DFT results

CaSi4U [I-4m2, No. 119], 1/1 superlattice
functional: r2SCAN
remark: doubtful: it relaxed to a cell whose proportions differ from the given one's by over 8%
electronic DOS in a window of about ±0.4 eV centered on the Fermi energy: 0.655 states/eV per atom
degree of spin polarisation around EF: 32.44 %
maximum site-projected spin moment: 2.375 Bohr magnetons

1T-tantalum diselenide
functional: r2SCAN+D3(BJ)
electronic DOS in a window of about ±0.4 eV centered on the Fermi energy: 0.467 states/eV per atom
G_Hill: 30.27 GPa
E_Hill: 73.56 GPa
elastic stiffness constant C11: 145.9 GPa
elastic stiffness constant C12: 27.44 GPa
elastic stiffness constant C13: 12.83 GPa

BiSbSc2 [P3m1, No. 156], 2/2 superlattice
functional: WC
electronic DOS in a window of about ±0.4 eV centered on the Fermi energy: 0.281 states/eV per atom

In2SeS [P4/nmm], 4 + 4 superlattice
functional: r2SCAN
remark: doubtful: the k-mesh, or the interpolation on it, may be too coarse
electronic DOS in a window of about ±0.4 eV centered on the Fermi energy: 0.390 states/eV per atom

Ge2La2TiZr [P-4m2, No. 115]
functional: BEEF-vdW
electronic DOS in a window of about ±0.4 eV centered on the Fermi energy: 1.314 states/eV per atom

InSn [P4/mmm, No. 123], 3/3 superlattice
functional: HSE12s
electronic DOS in a window of about ±0.4 eV centered on the Fermi energy: 0.419 states/eV per atom

Hf2RhTi3 [R-3m, No. 166]
functional: r2SCAN
electronic DOS in a window of about ±0.4 eV centered on the Fermi energy: 1.210 states/eV per atom

AuCuGa4In2La2 [Pmm2, No. 25], 2/2 superlattice
functional: r2SCAN
electronic DOS in a window of about ±0.4 eV centered on the Fermi energy: 0.291 states/eV per atom

Ag8InSbBi2 [P-4m2], 1 + 1 superlattice
functional: r2SCAN+D3(BJ)-ATM
electronic DOS in a window of about ±0.4 eV centered on the Fermi energy: 0.343 states/eV per atom

cubic BaNbO3
functional: LDA
electronic DOS in a window of about ±0.4 eV centered on the Fermi energy: 0.251 states/eV per atom

Hf4Rh2Ti3Zr3 [R-3m, No. 166], 1/1 superlattice
functional: MGGAC
electronic DOS in a window of about ±0.4 eV centered on the Fermi energy: 1.097 states/eV per atom

AuCuFePt [I-4m2, No. 119]
functional: PBEsol
electronic DOS in a window of about ±0.4 eV centered on the Fermi energy: 0.804 states/eV per atom
degree of spin polarisation around EF: -69.83 %
maximum site-projected spin moment: 3.067 Bohr magnetons

Nb2Mo5W5 [P2/c], 2 + 2 superlattice
functional: PBEsol
electronic DOS in a window of about ±0.4 eV centered on the Fermi energy: 0.494 states/eV per atom
G_Hill: 129.6 GPa
E_Hill: 337.1 GPa
polycrystalline Poisson's ratio ν (Hill average): 0.300
polycrystalline longitudinal sound velocity: 5.718 km s⁻¹
transverse elastic wave velocity in the polycrystal: 3.054 km s⁻¹

tantalum mononitride [P6_3/mmc, No. 194]
functional: WC
electronic DOS in a window of about ±0.4 eV centered on the Fermi energy: 0.181 states/eV per atom

CoIrTi8 [P4/m, No. 83], 1/1 superlattice
functional: PBEsol
electronic DOS in a window of about ±0.4 eV centered on the Fermi energy: 1.236 states/eV per atom

In2SSe2Te [C2/m, No. 12], 2/2 superlattice
functional: PBEsol
electronic DOS in a window of about ±0.4 eV centered on the Fermi energy: 0.147 states/eV per atom